rev-vdW-DF2 gives the reaction CH3CH2OH* + Br* → CH3CH2O* + HBr* on Mo(110) precovered with 5.3 Br per nm² (1.12 nm² cell) (remark: the layer rearranges into a higher form than its reference, and a lower one may exist) an oxygen-hydrogen distance in the activated complex (bond being broken) of 1.73 angstrom, a H-Br bond length in the transition state (forming bond) of 1.50 angstrom, a transition-state imaginary-mode wavenumber with immobile slab atoms, sign dropped of 37 cm-1, a net adsorbate charge at the transition state from Bader analysis of -0.61 e and a ΔZPE‡ (forward) of -0.15 eV.